Calculated properties

1. Ba2NiZnN in No. 123: r2SCAN 2p-projected electron count per N site in the occupied bands 4.5, mean energy of the filled nitrogen 2p states measured from the Fermi level -3.75 eV
2. GdThPd2 in No. 38: r2SCAN 5d-projected electron count per Gd site in the occupied bands 2.0, mean energy of the filled gadolinium 5d states measured from the Fermi level -2.18 eV, 4f-projected electron count per Gd site in the occupied bands 7.0, mean energy of the filled gadolinium 4f states measured from the Fermi level -5.54 eV, 6d-projected electron count per Th site in the occupied bands 2.8, mean energy of the filled thorium 6d states measured from the Fermi level -2.40 eV
3. Cu(BF4)2 in No. 12: r2SCAN+U+rVV10 3d-projected electron count per Cu site in the occupied bands 9.1, occupied Cu 3d band center relative to the valence band maximum -2.45 eV, 2p-projected electron count per B site in the occupied bands 0.8, occupied B 2p band center relative to the valence band maximum -4.93 eV, 2p-projected electron count per F site in the occupied bands 5.5, occupied F 2p band center relative to the valence band maximum -2.79 eV
4. CaY2Ga9 in No. 123: r2SCAN 4d-projected electron count per Y site in the occupied bands 2.4, mean energy of the filled yttrium 4d states measured from the Fermi level -2.69 eV, 4s-projected electron count per Ga site in the occupied bands 1.2, mean energy of the filled gallium 4s states measured from the Fermi level -5.94 eV, 4p-projected electron count per Ga site in the occupied bands 2.0, mean energy of the filled gallium 4p states measured from the Fermi level -3.11 eV
5. Y3ScAg2 in No. 123: r2SCAN 4d-projected electron count per Y site in the occupied bands 2.2, mean energy of the filled yttrium 4d states measured from the Fermi level -1.48 eV, 3d-projected electron count per Sc site in the occupied bands 1.7, mean energy of the filled scandium 3d states measured from the Fermi level -0.80 eV, 4d-projected electron count per Ag site in the occupied bands 9.7, mean energy of the filled silver 4d states measured from the Fermi level -5.27 eV
6. LaYZnAl in No. 216: r2SCAN 3d-projected electron count per Zn site in the occupied bands 10, mean energy of the filled zinc 3d states measured from the Fermi level -7.15 eV, 3p-projected electron count per Al site in the occupied bands 2.5, mean energy of the filled aluminum 3p states measured from the Fermi level -1.50 eV
7. TlRa2BiO6 in No. 87: r2SCAN 6s-projected electron count per Tl site in the occupied bands 0.8, occupied Tl 6s band center relative to the valence band maximum -5.41 eV, 6p-projected electron count per Tl site in the occupied bands 0.8, occupied Tl 6p band center relative to the valence band maximum -3.18 eV, 6s-projected electron count per Bi site in the occupied bands 1.0, occupied Bi 6s band center relative to the valence band maximum -8.49 eV
8. LaIn2 in No. 191: r2SCAN 5d-projected electron count per La site in the occupied bands 2.2, mean energy of the filled lanthanum 5d states measured from the Fermi level -1.80 eV, 4f-projected electron count per La site in the occupied bands 0.1, mean energy of the filled lanthanum 4f states measured from the Fermi level -1.32 eV, 5s-projected electron count per In site in the occupied bands 1.0, mean energy of the filled indium 5s states measured from the Fermi level -6.03 eV
9. VCoIrZn in No. 216: r2SCAN 3d-projected electron count per Zn site in the occupied bands 9.9, mean energy of the filled zinc 3d states measured from the Fermi level -7.45 eV
10. Sr2Cu4GaSi3 in No. 115: r2SCAN 3p-projected electron count per Si site in the occupied bands 3.5, mean energy of the filled silicon 3p states measured from the Fermi level -2.74 eV
11. Sc6Mn2Ga in No. 71: r2SCAN 3d-projected electron count per Sc site in the occupied bands 1.9, mean energy of the filled scandium 3d states measured from the Fermi level -1.25 eV, 3d-projected electron count per Mn site in the occupied bands 5.8, mean energy of the filled manganese 3d states measured from the Fermi level -2.46 eV, 4s-projected electron count per Ga site in the occupied bands 1.3, mean energy of the filled gallium 4s states measured from the Fermi level -6.37 eV
12. CaLa2Pd in No. 62: r2SCAN 5d-projected electron count per La site in the occupied bands 2.4, mean energy of the filled lanthanum 5d states measured from the Fermi level -1.20 eV, 4f-projected electron count per La site in the occupied bands 0.1, mean energy of the filled lanthanum 4f states measured from the Fermi level -1.64 eV, 4d-projected electron count per Pd site in the occupied bands 9.3, mean energy of the filled palladium 4d states measured from the Fermi level -3.44 eV
13. WMo2Te2Se4 in P3m1: r2SCAN+rVV10 5p-projected electron count per Te site in the occupied bands 4.1, occupied Te 5p band center relative to the valence band maximum -3.32 eV, 4p-projected electron count per Se site in the occupied bands 4.2, occupied Se 4p band center relative to the valence band maximum -3.83 eV
14. K2HfF6 in C2/c: r2SCAN 3p-projected electron count per K site in the occupied bands 6.0, occupied K 3p band center relative to the valence band maximum -9.48 eV, 5d-projected electron count per Hf site in the occupied bands 1.4, occupied Hf 5d band center relative to the valence band maximum -2.98 eV, 2p-projected electron count per F site in the occupied bands 5.6, occupied F 2p band center relative to the valence band maximum -1.61 eV
15. VNi4Ru in Cmcm: r2SCAN 3d-projected electron count per V site in the occupied bands 3.9, mean energy of the filled vanadium 3d states measured from the Fermi level -2.39 eV, 3d-projected electron count per Ni site in the occupied bands 8.8, mean energy of the filled nickel 3d states measured from the Fermi level -2.09 eV, 4d-projected electron count per Ru site in the occupied bands 7.4, mean energy of the filled ruthenium 4d states measured from the Fermi level -3.24 eV
16. TbFe6Sn6 in No. 63: r2SCAN 5d-projected electron count per Tb site in the occupied bands 2.6, mean energy of the filled terbium 5d states measured from the Fermi level -2.92 eV, 3d-projected electron count per Fe site in the occupied bands 6.8, mean energy of the filled iron 3d states measured from the Fermi level -2.87 eV, 5s-projected electron count per Sn site in the occupied bands 1.4, mean energy of the filled tin 5s states measured from the Fermi level -8.08 eV
17. AuBiAs2 in No. 12: r2SCAN 4s-projected electron count per As site in the occupied bands 1.8, mean energy of the filled arsenic 4s states measured from the Fermi level -11.20 eV, 4p-projected electron count per As site in the occupied bands 3.3, mean energy of the filled arsenic 4p states measured from the Fermi level -3.86 eV
18. Ir in No. 166: r2SCAN 5d-projected electron count per Ir site in the occupied bands 7.8, mean energy of the filled iridium 5d states measured from the Fermi level -3.61 eV
19. U4RuPt in No. 1: r2SCAN 5d-projected electron count per Pt site in the occupied bands 8.5, mean energy of the filled platinum 5d states measured from the Fermi level -4.30 eV
20. RbTl(BH4)2 in No. 166: r2SCAN 4p-projected electron count per Rb site in the occupied bands 6.0, occupied Rb 4p band center relative to the valence band maximum -8.82 eV, 6s-projected electron count per Tl site in the occupied bands 2.0, occupied Tl 6s band center relative to the valence band maximum -2.19 eV, 6p-projected electron count per Tl site in the occupied bands 0.4, occupied Tl 6p band center relative to the valence band maximum -2.85 eV
21. Hf4AlGe7 in No. 119: r2SCAN 4p-projected electron count per Ge site in the occupied bands 2.7, mean energy of the filled germanium 4p states measured from the Fermi level -3.81 eV
22. TiRhIrIn in No. 216: r2SCAN 5s-projected electron count per In site in the occupied bands 1.1, mean energy of the filled indium 5s states measured from the Fermi level -7.36 eV, 5p-projected electron count per In site in the occupied bands 2.4, mean energy of the filled indium 5p states measured from the Fermi level -4.24 eV
23. La12Co5Ge in No. 71: r2SCAN 5d-projected electron count per La site in the occupied bands 2.3, mean energy of the filled lanthanum 5d states measured from the Fermi level -1.58 eV, 4f-projected electron count per La site in the occupied bands 0.2, mean energy of the filled lanthanum 4f states measured from the Fermi level -1.29 eV, 3d-projected electron count per Co site in the occupied bands 7.9, mean energy of the filled cobalt 3d states measured from the Fermi level -1.73 eV
24. MnAlF5 in No. 15: r2SCAN+U 3d-projected electron count per Mn site in the occupied bands 5.1, occupied Mn 3d band center relative to the valence band maximum -1.60 eV, 3p-projected electron count per Al site in the occupied bands 0.5, occupied Al 3p band center relative to the valence band maximum -5.79 eV, 2p-projected electron count per F site in the occupied bands 5.7, occupied F 2p band center relative to the valence band maximum -4.36 eV